Calculated properties

Within r2SCAN molecular dynamics, the recoil ejection of Cl from the surface of (100)-oriented molybdenum with 10.1 × 10¹⁴ chlorine atoms/cm² added to its bare surface (single trajectory, topmost Cl bonded to 2 Mo atoms of the slab and given 3.985 eV of kinetic energy along the outward normal, 0.79 nm² supercell, T = 0 K) is found to have a restoring force on Cl at 13.12 fs of 2.01 eV/Å, a restoring force on Cl at 24.69 fs of 1.68 eV/Å, a restoring force on Cl at 41.26 fs of 1.20 eV/Å, a restoring force on Cl at 57.94 fs of 0.81 eV/Å and a restoring force on Cl at 81.78 fs of 0.35 eV/Å. Within rev-vdW-DF2, an ordered monolayer of the phosphonic acid C6H6F9O3P (R-PO(OH)2 → RPO3H* + ½ H2, R = 1H,1H,2H,2H-perfluorohexyl) on bare Pt(111) (3.75 molecules per nm², 1 per cell) (remark: this kind of calculation missed its lab check) is found to have a monolayer height, measured from the uncoated surface's highest atom to the molecules' highest atom with H omitted of 10.7 Å. Pd(111) + 15.3 Br/nm² (adsorbed on the bare surface) (0.79 nm² surface cell) was studied in r2SCAN+rVV10 (remark: a rebuilt layer, which a real surface needn't reach; its electronic state is in doubt; r2SCAN+rVV10's magnetism here may be an artefact), where its N$_{broken}$ (back bonds, per cell) equals 30. MgZnO$_{2}$, Pmc2₁ phase, with 6.25% of Mg replaced by Zr (1.3 × 10^21 cm^-3) (ordered-alloy model without spin-orbit coupling, periodic arrangement of neutral dopant atoms, undoped bulk r2SCAN cell dimensions) was studied in HSE06 on r2SCAN geometries (remark: this method missed its lab check), where its computed ΔE$_{g}$ (undoped host, same electron density, jellium background) equals -0.300 eV, its absorption-edge upshift ΔE (undoped host + jellium, same electron concentration n) equals 1.419 eV, its optical effective mass m*$_{opt}$ of the dopant-free host with as many extra electrons and a uniform neutralizing background equals 0.548 mₑ and its unscreened ω$_{p}$ of the jellium-compensated pristine host at equal electron concentration equals 2.58 eV. Dissolved Cr in Hf (space group P63/mmc) was studied in RPBE on r2SCAN geometries (remark: the same calculation in r2SCAN missed its lab check), where its equilibrium activation energy for diffusion by the interstitial mechanism, relative to its most stable site equals 1.80 eV. Within r²SCAN, a defect pair of a N monovacancy and a F atom occupying a N lattice site (VN–FN) in boron nitride (space group F$\bar{4}$3m) (at the energy minimum of the migration path) (remark: the pair may not be bound; a rival form or path lies close; not checked against measurements) is found to have a lowest eigenvalue of the elastic dipole tensor in charge state +3, with the Fermi level at the VBM (positive for lattice expansion) of 8.6 eV, an elastic dipole P$_{mid}$ (intermediate eigenvalue, positive for outward expansion of the crystal), charge +3, E$_{F}$ = VBM of 9.6 eV and a highest principal component of the elastic dipole tensor, P$_{max}$ (charge state +3, Fermi level at the valence band maximum, positive for expansion of the host) of 10.4 eV. An ordered monolayer of the phosphonic acid C11H25O3P (R-PO(OH)2 → RPO3H* + ½ H2, R = undecyl) on clean gold (111) surface (grafting density 3.43 molecules/nm², 1 per simulation cell) was studied in r2SCAN+rVV10 on rev-vdW-DF2 geometries (remark: this kind of calculation missed its lab check; such changes were mostly too negative; without the herringbone reconstruction), where its work function difference (coated minus uncoated) equals -0.62 eV. An interstitial Rh atom ($\mathrm{Rh_{i}}$) in alpha-aluminum oxide (charge 0, spin 1/2, about C1 symmetry, nucleus: O with 4 Al at 1.91 to 2.06 Å and 1 Rh at 2.26 Å, 2.26 Å from the atom with the most spin) was studied in HSE06, where its smallest-magnitude principal value of the ¹⁷O hyperfine tensor equals -49.2 MHz, its principal component of A(¹⁷O) with the second-largest magnitude equals -49.3 MHz, its ¹⁷O A-tensor eigenvalue of largest magnitude equals -76.5 MHz and its core-polarization contribution to the ¹⁷O isotropic hyperfine coupling constant equals 6.30 MHz. Within HSE06, a defect pair of a Ta atom occupying a Hf lattice site and an Al atom occupying a Hf lattice site (TaHf–AlHf) in m-hafnia (charge +1, spin 1/2, about C1 symmetry, nucleus: O with 1 Al at 1.84 Å and 2 Hf at 2.04 to 2.14 Å, 2.64 Å from the atom with the most spin) (remark: a lower, rearranged state exists) is found to have a smallest-magnitude principal value of the ¹⁷O hyperfine tensor of -1.05 MHz, a principal component of A(¹⁷O) with the second-largest magnitude of -1.11 MHz, a ¹⁷O A-tensor eigenvalue of largest magnitude of -23.4 MHz and a core-polarization contribution to the ¹⁷O isotropic hyperfine coupling constant of 6.01 MHz. Within LAK on r2SCAN geometries, an O atom (neighbours Ga at 1.85 Å (which has 4 O), Zn at 1.90 Å (4 O), Zn at 1.97 Å (4 O); 3.88 Å from the defect) at interstitial H (charge -1; as H on metal; nearest metals Ga at 1.6 Å, Ga at 2.4 Å, Zn at 3.0 Å, Zn at 3.2 Å and Zn at 3.3 Å) in amorphous oxide of Ga and Zn in the atomic ratio 1:2 (remark: such values missed their lab check; a learned potential made the glass; usually not the lowest form at this charge; includes a lasting rearrangement of the glass) is found to have a ¹⁷O quadrupolar coupling constant C_Q of -6.06 MHz and a quadrupolar asymmetry parameter η$_{Q}$ of 0.70. A Zn atom (bonded to 5 O; 3.22 Å from the defect) at an O vacancy (charge 0; the missing O was bonded to 2 In and 2 Zn; nearest metals In at 1.7 Å, Zn at 2.1 Å, Zn at 2.4 Å, In at 2.6 Å and Zn at 3.2 Å) in amorphous oxide of In and Zn in the atomic ratio 1:2 was studied in LAK on r2SCAN geometries (remark: such values missed their lab check; a learned potential made the glass; it may ionize in a larger cell), where its C_Q(⁶⁷Zn) equals 30.3 MHz. polar orthorhombic (Pca21) Hf0.75Zr0.25O2 with Ti on 6.25% of the cation sites (stress-free, one quasi-random Hf23Zr7Ti2O64 cell, lowest unconstrained path found for polarization reversal in 32 formula units) was studied in GGA-PBEsol (remark: not checked against measurements), where its polarization switching barrier equals 55.5 meV per formula unit. a P42/mnm bct ZnO (100) film, free-standing, 6 cation layers (5.5 × 5.5 × 3.3 Å cell setting, 2×1 lateral supercell, uptake of 4 H$_{2}$O per 36 Å² of each surface) was studied in r2SCAN+rVV10 (remark: not checked against measurements), where its surface stress f$_{xx}$ (x along the 6.51 Å cell edge, tensile > 0) equals 0.64 N/m, its diagonal component of the surface stress tensor perpendicular to the 6.51 Å lattice vector (tension taken as positive) equals 0.78 N/m and its absolute shear surface stress along the 6.51 Å lattice vector equals 0.00 N/m. Within r2SCAN+rVV10, the etch step (*Si)(*SiH)2Si• + IF5(g) → (*Si)(*SiH)2SiF + IF4(g) (the dangling bond taking F from IF5) on Si(110) surface with each topmost Si atom bonded to one H atom (1.25 nm² surface cell) (remark: its k-points omit Γ, so the gap may be too wide) is found to have a computed initial thin-slab band gap including surface states of 1.21 eV, a computed transition-state bandgap of the thin slab with surface states of 0.80 eV and a computed HOMO–LUMO gap of the thin slab after the step (including surface states, any gaseous product removed) of 2.08 eV. Within optB86b-vdW on r2SCAN geometries, an In atom occupying a Ta lattice site (InTa) in Ta$_{4}$N$_{3}$ (space group I4/mmm) (defect rock-salt structure with ordered vacancies, lowest of the crystallographically distinct sites) (remark: not checked against measurements) is found to have a dissolution energy of In with elemental bulk In and Ta as reference states of 3.60 eV. Within r2SCAN-D4//ωB97X-D3(BJ), a reaction intermediate of PtCl₂(CO)₂(g) + SiHCl₃(g) → Pt(SiCl₃)Cl(CO)₂(g) + HCl(g) (2S+1 = 1, sole reacting bonds present: Pt–Cl (reactant side), Pt–Si (product side)) (remark: not checked against measurements) is found to have a ΔH(298 K) relative to separated reactants of 35.7 kJ/mol. the reaction AlH3(N(CH3)3)* → AlH3* + N(CH3)3* on Al/Ni-terminated NiAl(110) precovered with 3.0 (EtCp) per nm² (surface cell area 1.64 nm²) was studied in optB88-vdW//rev-vdW-DF2 (remark: the same calculation in rev-vdW-DF2 missed its lab check on clean surfaces' barriers; the layer rearranges into a higher form than its reference, and a lower one may exist; only an estimate, as no saddle converged; the clean surface's cell may differ in width; the clean surface's value is doubtful), where its change in transition-state energy from the clean surface, with both energies relative to the gas equals 0.59 eV. Within rev-vdW-DF2, AlClI$_{2}$* dissociating to AlI$_{2}$* + Cl* on Al/Cu-terminated η2-CuAl(001) (b < c < a) is found to have a transition-state Al–Cl bond length for the bond being broken of 2.73 Å, a magnitude of the imaginary vibrational wavenumber at the saddle point, slab kept rigid of 18 cm-1, a net QTAIM charge on the adsorbate in the transition state of -0.99 e and a zero-point vibrational energy correction to the forward reaction barrier of -0.02 eV. Within HSE06, a defect pair of an interstitial H atom and an Al atom occupying a Zr lattice site ($\mathrm{H_{i}}$–$\mathrm{Al_{Zr}}$) in ordered Hf$_{0.5}$Zr$_{0.5}$O$_{2}$ (space group Pc) (net magnetization 1 μB (q = -1), 0 μB (q = -2), metastable geometry for q = -1) (remark: one charge is never the lowest (negative U); the host also self-traps holes; such energies were too low in their lab check) is found to have an E$_{em}$ for hole capture at q = -2 (vertical, if radiative) of 0.63 eV and an E$_{abs}$ for hole photoemission to the valence band from q = -1 (vertical) of 4.92 eV. Within r2SCAN+rVV10, (0001)-oriented wurtzite Al$_{0.67}$Sc$_{0.33}$N between shorted (111)-oriented platinum electrodes (8 cation planes thick, ordered alloy with zigzag chains of the rarer cation, fcc Pt strained to fit the film, single domain, with 1/3 F added for each outermost cation at its top interface, polarized toward the top interface, planes counted from the interface that the polarization points away from) (remark: not checked against measurements) is found to have a cation–anion polar displacement along the film normal in cation plane 7 of 0.47 Å and a cation–anion polar displacement along the film normal in cation plane 8 of 0.19 Å. a Pca2_1 ZrO$_{2}$ (001) slab in vacuum (6 cation layers) (polarization along c, 1×2 surface cell, positive and negative polar surfaces bearing 2 OH⁻ and 2 H⁺ respectively, Be-doped (1 on Zr sites, with 1 O vacancy, per 53 Å² cell), dopants in the surface cation layer on the negative side) was studied in LDA on r2SCAN+rVV10 geometries (remark: the same calculation in r2SCAN+rVV10 missed its lab check; includes a rearrangement of a face with the dopants in the middle), where its Be segregation energy relative to the film centre, negative when favourable equals -1.388 eV per Be. An In atom (bonded to 6 O; 3.71 Å from the defect) at interstitial H (charge +1; as a hydroxyl; nearest metals Zn at 2.4 Å, In at 2.8 Å, In at 2.8 Å, In at 2.9 Å and In at 3.2 Å) in amorphous oxide of In and Zn in the atomic ratio 2:1 was studied in r²SCAN (remark: not checked against measurements; a learned potential made the glass; without the cell's charged background, about 0.2 eV higher per unit of positive charge; with the core hole its sign may differ), where its In 1s binding energy shift in the initial-state approximation, relative to the In mean in the pristine film equals 0.35 eV and its initial-state chemical shift of the In 1s XPS binding energy from the same atom's defect-free value equals 0.01 eV. a short-circuited W(110)/Hf$_{0.5}$Zr$_{0.5}$O$_{2}$(001)/W(110) capacitor with a polar Pca2_1 film (8 cation planes thick, ordered alloy, bcc W strained to fit the film, abrupt single-domain model, polarization counted from cubic fluorite, with Ti in place of all the outermost cations at its top interface, at the top electrode) was studied in RPBE on r2SCAN+rVV10 geometries (remark: the same calculation in r2SCAN+rVV10 missed its lab check; includes any change in the interface's bonding), where its Δφ$_{Bn}$ on switching P from pointing toward the electrode to pointing away from it equals -0.33 eV. the reaction Ir(EtCp)(cod)(g) + 13/12 HCHO(g) → Ir(s) + 13/6 cyclo[C(CHCH3)CHCHCHCH](g) + 11/12 CH4(g) + 13/12 H2O(g) (cod: 1,5-cyclooctadiene) was studied in RPBE//rev-vdW-DF2 (remark: this method missed its lab check, putting depositions too far uphill), where its ΔE$_{rxn}$ (electronic) equals -0.68 eV, its reaction free energy at 200 °C with each gas at 1 bar equals -2.74 eV, its reaction free energy at 300 °C with each gas at 1 bar equals -3.14 eV and its reaction free energy at 400 °C with each gas at 1 bar equals -3.54 eV. PH$_{3}$/Rh(100) was studied in rev-vdW-DF2 (remark: this method missed its lab check on binding energies), where its adsorption Gibbs free energy ΔG$_{ads}$(T, p) at T = 200 °C and p = 10 Pa, harmonic approximation equals -0.62 eV, its adsorption Gibbs free energy ΔG$_{ads}$(T, p) at T = 300 °C and p = 10 Pa, harmonic approximation equals -0.40 eV and its adsorption Gibbs free energy ΔG$_{ads}$(T, p) at T = 400 °C and p = 10 Pa, harmonic approximation equals -0.19 eV. Within PBEsol on r2SCAN+rVV10 geometries, a short-circuited Mo(110)/Hf$_{0.5}$Zr$_{0.5}$O$_{2}$(001)/Mo(110) capacitor with a polar Pca2_1 film (8 cation planes thick, ordered alloy, bcc Mo strained to fit the film, abrupt single-domain model, polarization counted from cubic fluorite, with Zr in place of all the outermost cations at its top interface) (remark: not checked against measurements; such voltages were far off in lab checks, mostly with the wrong sign) is found to have a built-in voltage (Φ$_{Bn}$,top − Φ$_{Bn}$,bottom)/q at D = 0 of 0.39 V. Within PBEsol on HSE06 geometries, a defect pair of an Y atom occupying a Hf lattice site and an Al atom occupying a Si lattice site (YHf–AlSi) in hafnium silicate (space group I4$_{1}$/amd) (charge -1, spin 1/2, about Cs symmetry, nucleus: Al with 4 O at 1.70 to 1.79 Å, part of the defect, 1.79 Å from the atom with the most spin) (remark: the sign means little, as η is near 1) is found to have an aluminum-27 nuclear quadrupole coupling eQV_zz/h of -12.3 MHz. Within LDA, wurtzite AlN with Ga on 4.17% of the cation sites and Gd on 4.17% of the cation sites (stress-free, one quasi-random Al44Ga2Gd2N48 cell) is found to have a low-frequency dielectric constant for E ⊥ c, clamped cell of 8.55 and a c-axis static dielectric constant, strain-clamped of 10.08. the gas-phase dissociation Mo(CO)4(py)⁺ → Mo(CO)4 + pyridine⁺ (py: pyridine) was studied in ωB97M-V//ωB97X-D3(BJ) (remark: not checked against measurements; far from the other functionals), where its energy of dissociation at 0 K equals 3.76 eV. Within GGA-PBEsol, Ti diffusion along the Si-terminated 3C-SiC(111)/Ir(111) coincidence interface (periodic interface cell with 4:3 surface cells, 30° between the lattices, SiC strain 1.9% × 1.9%) (remark: the same calculation in r2SCAN missed its lab check; an idealized interface) is found to have an energy of Ti in the substitutional position above its ground-state configuration there of 0.00 eV and a relative energy of the substitutional Ti–vacancy pair on Ir sites, referenced to the most stable Ti state there of 1.33 eV. Within rev-vdW-DF2, SiH$_{2}$I$_{2}$* on Si-terminated PtSi(011) (b < a < c) at a preadsorbed F coverage of 10.1 nm⁻² (surface cell area 1.58 nm²) (remark: this method missed its lab check on clean surfaces; the surface itself rearranges; the layer rearranges into a lower form than its reference; an adsorbed state may be short-lived; it may split as it lands; the layer has a lower arrangement that the search missed; may include a further rebuilding of the surface; it binds differently on the clean surface) is found to have a change in adsorption energy relative to the clean surface (positive = weaker binding) of 0.18 eV. Within r2SCAN molecular dynamics, one impact of a neutral 25 eV Ar atom on clean Ge(100) surface with the p(2×2) buckled-dimer reconstruction (normal incidence, aimed 0.1 Å from the topmost Ge atom, impact parameters 0.10 Å to top-layer Ge and 1.87 Å to Ge lying 1.6 Å below the top, slab temperature 0 K, at maximum force on the projectile) (remark: the slab is thin for this impact; one trajectory, not a mean) is found to have a signed depth of the projectile from the uppermost host atom (positive downward) of -1.34 Å.